First-principles data

[HSE06] TiWNi2Zn2 in P-3m1 (remark: without LO-TO splitting): highest zone-center phonon frequency = 300 cm⁻¹